Simulation summary

HSE06 ΔSCF on r2SCAN+rVV10 geometries run on (101) face of alpha-cristobalite SiO2 carrying 4.9 hydroxyls per square nanometre as single silanols, O atom (in C9H22O4V; bonded to H and V; accepting 2 H bonds from O, donating an H bond to O) of the adsorbed product of the step O-H* + VO(OiPr)3 → O-V(OH)(OiPr)3*, coverage 0.61 × 10¹⁴ cm⁻² (remark: its lab check passed, but had no case like this; the product may have lower forms) finished: O 1s core-level binding energy (CLBE, from the surface's pre-adsorption vacuum level, aligned to one measured peak) = 537.14 eV, O 1s chemical shift referenced to the substrate's own O 1s line = -0.81 eV
PBEsol ΔSCF on r2SCAN+rVV10 geometries run on hydroxylated monoclinic HfO2(-111), with 2.3 terminal OH, 2.3 bridging OH and 2.3 H2O per nm², surface O atom (bonded to H and Hf, and to Sn of the adsorbate; level with the adsorbate-free surface's top heavy atom; one of 2 alike) beside reacted Sn(NMe2)4 (turned into C8H25N4Sn (with H from the slab, on Hf and O)), coverage 0.76 per nm² (remark: its lab check passed, but had no case like this; other products may be lower) finished: O 1s core-level binding energy (CLBE, from the surface's pre-adsorption vacuum level, aligned to one measured peak) = 536.44 eV, O 1s chemical shift referenced to the substrate's own O 1s line = 1.55 eV
HSE06 ΔSCF on r2SCAN+rVV10 geometries run on hydroxylated monoclinic ZrO2(-111), with 4.5 bridging OH per nm², surface O atom (bonded to 3 Zr, and to Ti of the adsorbate; 0.8 Å below the adsorbate-free surface's top heavy atom) beside the adsorbed product of the step O-H* + TiCl4 → O-TiCl3* + HCl, coverage 0.75 per nm² (remark: its lab check passed, but had no case like this; the product may have lower forms) finished: O 1s core-level binding energy (CLBE, from the surface's pre-adsorption vacuum level, aligned to one measured peak) = 534.92 eV, O 1s chemical shift referenced to the substrate's own O 1s line = 0.28 eV
RPBE ΔSCF on r2SCAN+rVV10 geometries run on bare θ-TaN(0001), ending in Ta, O atom (bonded to 3 Ta of the surface) of reacted HCOOH (split into CH2O (on Ta) and O (on Ta)), coverage 1.12 × 10¹⁴ cm⁻² (remark: its lab check passed, but had no case like this; the surface is metastable, as it has a lower form; other products may be lower) finished: O 1s core-level binding energy relative to E_F (calibrated against one experimental peak) = 530.50 eV